rMS-RPBEl gives In2Al3O8 (C2/m) a computed E$_g$ of 0.00 eV. HSEsol predicts that La1 Si1 Zr1 (#129) has a computed E$_g$ of 0.00 eV.